First-principles data

When Sc2MnNi2Ga (space group P-3m1) is calculated with DFT-r2SCAN, the cell volume per atom is 15.0 Å3/atom.